DFT results

| Crystal | Space group | Case | Method | Surface formation energy [J/m^2] |
|---|---|---|---|---|
| AgBaO6TaTi | F-43m | (100) facet | DFT-r2SCAN | 1.0 |